At the SevenNet-l3i5 (machine-learned potential) level, AlNiP [#194] shows a lowest optical phonon at the zone centre (negative if imaginary) of -135.6 cm⁻¹.

At the PET-OMat-S (machine-learned potential) level, Ti2AlN [#160] shows a volume of 13.3 Å³ per atom.